Computed values

PET-OMat-S (machine-learned potential) gives Ge5Si9 (Imm2) (+3.38% shear strain between [100] and [001]) a strain-induced change in total energy of 5.174 meV/atom and a shear stress τ of 2.260 GPa. PET-OMAD-S (machine-learned potential) gives the silver copper germanide AgCu₂Ge (Pm) (-4.5% uniaxial strain parallel to [010]) a strain-induced change in total energy of 7.561 meV/atom and a uniaxial stress σ (positive in tension) of -4.010 GPa. MACE-MPA-0 (machine-learned potential) predicts that Pb3SiGe4 (P3m1) (+1.5% uniaxial strain along [1-100]) has a strain-induced change in total energy of 0.981 meV/atom and a uniaxial stress σ (positive in tension) of 0.707 GPa. PET-OMat-S (machine-learned potential) gives Bi₃SbS₂Te₄ (Cm) (strained +1.12% in shear between [100] and [010]) (remark: doubtful: it relaxed to a cell whose proportions differ from the given one's by over 8%) a strain-induced change in total energy of -0.026 meV/atom and a shear stress τ of -0.002 GPa.